{"formula": "the reaction Cu(iPr-amd)* → Cu* + iPr-amd* on Al/Cu-terminated η2-CuAl(001) (axes b < c < a)", "case": "iPr-amd: N,N'-diisopropylacetamidinate", "xc": "optB88-vdW//rev-vdW-DF2", "remark": "the same calculation in rev-vdW-DF2 missed its lab check", "activation barrier from the adsorbed reactant [eV]": 0.73, "energy of the transition state relative to the gas-phase reactant [eV]": -3.71}
{"formula": "the reaction Co(acac)* → Co* + acac* on Co/Si-terminated CoSi2(110)", "case": "acac: acetylacetonate", "xc": "RPBE//rev-vdW-DF2", "remark": "the barrier may be too low, as DFT didn't follow the whole path", "activation barrier from the adsorbed reactant [eV]": 0.62}
{"formula": "decomposition of SiH3Cl* into SiH2Cl* and H* over Si-terminated C54 TiSi2(111) with CH3 preadsorbed at 10.3 × 10¹⁴ cm⁻²", "case": "lateral cell area: 1.36 nm²", "xc": "r2SCAN+rVV10//rev-vdW-DF2", "remark": "the same calculation in rev-vdW-DF2 missed its lab check on clean surfaces' barriers; the surface itself rearranges; the layer rearranges into a lower form than its reference; the layer has a lower arrangement that the search missed; counts from the reactant's rearranged layer; the top may be too high, as its layer is in a higher form than the reactant's; may include a further rebuilding of the surface; the barrier may be too low, as DFT didn't follow the whole path", "activation barrier from the adsorbed reactant [eV]": 1.96}
{"formula": "reaction Mo(CH2CHCH2)Cp(CO)2* → Mo(CH2CHCH2)Cp(CO)* + CO* on Mo(321) precovered with 1.8 (Cp) per nm²", "case": "lateral cell area: 1.67 nm²", "xc": "r2SCAN+rVV10//rev-vdW-DF2", "remark": "the same calculation in rev-vdW-DF2 missed its lab check on clean surfaces' barriers; an adsorbate's ring lies on the surface, and has nearly left its metal; it may split as it lands", "activation barrier from the adsorbed reactant [eV]": 0.48}
{"formula": "splitting of SiHOCH3* into CH3O* and SiH* on the silicon-terminated (021) face of ZrSi2 (c the shortest axis, b the longest)", "xc": "r2SCAN+rVV10//rev-vdW-DF2", "remark": "the same calculation in rev-vdW-DF2 missed its lab check", "activation barrier from the adsorbed reactant [eV]": 0.60}
{"formula": "reaction Ru(PhEt)(chd)* → Ru(chd)* + PhEt* on Ru(10-15) precovered with 11.8 H per nm²", "case": "1.69 nm² cell, PhEt: ethylbenzene, chd: 1,3-cyclohexadiene", "xc": "r2SCAN+rVV10//rev-vdW-DF2", "remark": "the same calculation in rev-vdW-DF2 missed its lab check on clean surfaces' barriers; an adsorbate's ring lies on the surface, and has nearly left its metal; the barrier may be too high, as the path starts above the reactants' lowest state", "activation barrier from the adsorbed reactant [eV]": 0.56}
{"formula": "the reaction AlH3(N(CH3)3)* → AlH3* + N(CH3)3* on Al-terminated Al3Ta(110) precovered with 7.2 Cl per nm²", "case": "1.4 nm² cell", "xc": "rev-vdW-DF2", "remark": "this method missed its lab check on clean surfaces' barriers; the surface itself rearranges; an adsorbed state may be short-lived; the layer has a lower arrangement that the search missed; may include a further rebuilding of the surface; further bonds break past the saddle", "activation barrier from the adsorbed reactant [eV]": 1.24}
{"formula": "decomposition of surface-bound NHNH to surface-bound NHN and hydrogen adatom on Ir(100)", "xc": "optB88-vdW//rev-vdW-DF2", "remark": "the same calculation in rev-vdW-DF2 missed its lab check", "activation barrier from the adsorbed reactant [eV]": 1.18, "energy of the transition state relative to the gas-phase reactant [eV]": -1.98}